First-principles data

(1 1 0)-oriented rock salt zirconium(IV) carbide surface, 6.6 Å film
functional: DFT (PBE)
density of states N(E) averaged over approximately E_F ± 0.2 eV: 0.243 states/eV per atom

rhombohedral AgInSSe (R3m, No. 160)
functional: DFT (PBE)
remark: doubtful
density of states N(E) averaged over approximately E_F ± 0.4 eV: 0.199 states/eV per atom

metallic silver, (111) slab, about 10 Å thick, with Au for the outermost Ag
functional: DFT (PBE)
mean nearest-neighbour (NN) spacing: 2.916 Å
thickness d from the bottommost to the topmost atom: 7.151 Å
minimum distance d_min from a substitution site to any atom in the rest of the slab: 2.937 Å

(0 1 0)-oriented CrB-type YGe surface, 21.5 Å film
functional: DFT (PBE)
WF: 2.60 eV

orthorhombic Ga3AlAs4 (Pmm2, No. 25), Ge_Ga (site 2 of 2), 1 in 12
functional: DFT-LDA
substitution energy E_sub: 1.47 eV

(0 0 1)-oriented trirutile-type magnesium ditantalate surface, 9.2 Å film
functional: DFT (PBE)
IP: 7.74 eV

chalcopyrite CuInSe2 (I-42d), (110) surface, 6.1 Å film
functional: DFT-LDA
calculated band gap: 0.64 eV
expt.: bulk CuInSe2 (I-42d): band gap = 1.0 eV

tetragonal Nb5CrGa2 (P-4m2, No. 115)
functional: vdW-DF
calculated band gap: 0.00 eV

monoclinic Zn2SiGeN4 (Pc, No. 7)
functional: DFT (PBEsol)
ρ: 5.531 g/cm^3
mean nearest-neighbour (NN) spacing: 1.845 Å
a-axis lattice constant: 5.110 Å
length of lattice vector b: 6.331 Å
cell parameter along the c axis: 5.337 Å
β angle of the conventional unit cell: 90.02 degrees

trigonal Ge2SbInS5 (P3m1, No. 156), freestanding sheet, 1 layer
functional: rVV10
cleaving energy: 0.38 J m-2

GeSn7 (P-43m), neutral Sn vacancy (next to 4 Sn), 32-atom cell
functional: DFT (PBE)
average outward displacement of the defect's nearest neighbors: -0.559 Å
max. displacement of host atoms: 0.590 Å

TaAs2 (C2/m), (100) surface, 8.1 Å film
functional: LDA (VWN)
remark: doubtful: it includes the strain energy of another functional's geometry
γ_surf: 1.81 J m-2

PdNiSi2 (Pmn21), (100) surface, 5.1 Å film
functional: DFT (PBEsol)
γ_surf: 1.72 J m-2

Ge5S7Se3 (P3m1), Sb substituting for Se (site 2 of 3), 1 in 12
functional: r2SCAN+D3(BJ)-ATM
remark: doubtful: it includes the strain energy of another functional's geometry
substitution energy E_sub: 0.54 eV

In3Al2As5 (Imm2)
functional: DFT-LDA
conduction-band effective mass: 0.03 mₑ

monoclinic GeSi3O8 (C2, No. 5), V_Si^0 (site 1 of 2), 24-atom cell
functional: MS2
net magnetic moment of the simulation cell (spin only): 4 μB
maximum local spin moment: 0.794 μB